Calculated properties

Task: estimate the PBE result for the (11-20) face of trigonal tin silicide SnSi5 (P3m1, #156) (film thickness: 6.0 Å, termination: H).
Answer: distance between the film's outermost nuclei other than H 4.305 Å and shortest distance between two atoms other than H 2.354 Å

Q: What does PBE give for the (11-20) face of trigonal Si3Ge2Sn (P3m1, #156) (film thickness: 4.1 Å, termination: H)?
A: The distance between the film's outermost nuclei other than H is 2.221 Å and the shortest distance between two atoms other than H is 2.359 Å.

Task: estimate the PBEsol result for the (001) face of monoclinic silicon (Si) (C2/m, #12) (film thickness: 14.1 Å, termination: H).
Answer: distance between the film's outermost nuclei other than H 14.13 Å and shortest distance between two atoms other than H 2.315 Å

Q: What does PBEsol give for the (010) surface of SnGeSi4 (Imm2) (6.0 Å film, hydrogen-capped)?
A: The distance between the film's outermost nuclei other than H is 4.085 Å and the shortest distance between two atoms other than H is 2.339 Å.

Task: estimate the PBEsol result for the (10-10) face of 2H-germanium (film thickness: 13.8 Å, termination: H).
Answer: distance between the film's outermost nuclei other than H 11.43 Å and shortest distance between two atoms other than H 2.440 Å

Q: What does PBEsol give for the (111) surface of α-Sn (Fd-3m) (3.8 Å film, hydrogen-capped)?
A: The distance between the film's outermost nuclei other than H is 0.833 Å and the shortest distance between two atoms other than H is 2.790 Å.

Q: What does PBEsol give for the (10-10) face of wurtzite tin carbide (film thickness: 12.3 Å, termination: H)?
A: The distance between the film's outermost nuclei other than H is 10.23 Å and the shortest distance between two atoms other than H is 2.157 Å.

Q: What does r²SCAN give for the (11-20) face of trigonal SnSi2Ge3 (P3m1, #156) (film thickness: 4.1 Å, termination: H)?
A: The distance between the film's outermost nuclei other than H is 2.194 Å and the shortest distance between two atoms other than H is 2.380 Å.

Task: estimate the PBEsol result for the (110) face of zinc-blende Si0.5Ge0.5 (film thickness: 3.9 Å, termination: H).
Answer: distance between the film's outermost nuclei other than H 1.912 Å and shortest distance between two atoms other than H 2.377 Å

Q: What does r²SCAN give for the (10-10) surface of 4H-SiC (P63mc) (8.0 Å film, hydrogen-capped)?
A: The distance between the film's outermost nuclei other than H is 7.075 Å and the shortest distance between two atoms other than H is 1.872 Å.

Task: estimate the PBEsol result for the (11-20) face of rhombohedral ordered Ge0.25Si0.75 (R3m, #160) (film thickness: 7.8 Å, termination: H).
Answer: distance between the film's outermost nuclei other than H 5.857 Å and shortest distance between two atoms other than H 2.343 Å

Task: estimate the PBE result for the (110) surface of SnGe5 (C2/m) (7.9 Å film, hydrogen-capped).
Answer: distance between the film's outermost nuclei other than H 7.323 Å and shortest distance between two atoms other than H 2.463 Å

Task: estimate the r²SCAN result for the (100) face of orthorhombic GeSi2 (Imm2, #44) (film thickness: 7.8 Å, termination: H).
Answer: distance between the film's outermost nuclei other than H 5.817 Å and shortest distance between two atoms other than H 2.341 Å

Task: estimate the PBE result for the (110) face of zinc-blende Sn0.5Ge0.5 (film thickness: 4.4 Å, termination: H).
Answer: distance between the film's outermost nuclei other than H 2.125 Å and shortest distance between two atoms other than H 2.642 Å

Task: estimate the PBE result for the (100) face of monoclinic ordered Ge0.4Si0.6 (C2/m, #12) (film thickness: 11.4 Å, termination: H).
Answer: distance between the film's outermost nuclei other than H 10.26 Å and shortest distance between two atoms other than H 2.352 Å

Q: What does PBE give for the (100) face of monoclinic Ge6Si (C2/m, #12) (film thickness: 16.3 Å, termination: H)?
A: The distance between the film's outermost nuclei other than H is 15.11 Å and the shortest distance between two atoms other than H is 2.415 Å.

Task: estimate the PBEsol result for the (111) surface of C (Fd-3m) (8.2 Å film, hydrogen-capped).
Answer: distance between the film's outermost nuclei other than H 6.630 Å and shortest distance between two atoms other than H 1.529 Å

Task: estimate the r²SCAN result for the (10-10) surface of SnGe3 (P-3m1) (7.2 Å film, hydrogen-capped).
Answer: distance between the film's outermost nuclei other than H 6.050 Å and shortest distance between two atoms other than H 2.444 Å

Q: What does PBE give for the (010) face of orthorhombic ordered Ge0.125Si0.875 (Cmm2, #35) (film thickness: 19.0 Å, termination: H)?
A: The distance between the film's outermost nuclei other than H is 17.62 Å and the shortest distance between two atoms other than H is 2.358 Å.

Task: estimate the PBEsol result for the (100) face of tetragonal GeSi5 (I-4m2, #119) (film thickness: 5.8 Å, termination: H).
Answer: distance between the film's outermost nuclei other than H 3.873 Å and shortest distance between two atoms other than H 2.342 Å

Q: What does PBE give for the (11-20) face of trigonal ordered Sn0.25Si0.25Ge0.5 (P3m1, #156) (film thickness: 6.2 Å, termination: H)?
A: The distance between the film's outermost nuclei other than H is 4.320 Å and the shortest distance between two atoms other than H is 2.425 Å.

Q: What does r²SCAN give for the (11-20) surface of SnSi3 (P3m1) (4.0 Å film, hydrogen-capped)?
A: The distance between the film's outermost nuclei other than H is 2.130 Å and the shortest distance between two atoms other than H is 2.343 Å.

Q: What does PBE give for the (001) surface of Ge2Si (Cmcm) (6.6 Å film, hydrogen-capped)?
A: The distance between the film's outermost nuclei other than H is 4.059 Å and the shortest distance between two atoms other than H is 2.379 Å.

Q: What does PBEsol give for the (10-10) surface of Ge3Si (P63mc) (10.3 Å film, hydrogen-capped)?
A: The distance between the film's outermost nuclei other than H is 9.127 Å and the shortest distance between two atoms other than H is 2.389 Å.

Q: What does PBEsol give for the (100) face of monoclinic ordered Ge0.8Si0.2 (C2/m, #12) (film thickness: 5.7 Å, termination: H)?
A: The distance between the film's outermost nuclei other than H is 4.597 Å and the shortest distance between two atoms other than H is 2.342 Å.

Q: What does LDA give for the (0001) face of rhombohedral ordered Si0.5Sn0.5 (R-3m, #166) (film thickness: 13.7 Å, termination: H)?
A: The distance between the film's outermost nuclei other than H is 10.83 Å and the shortest distance between two atoms other than H is 2.331 Å.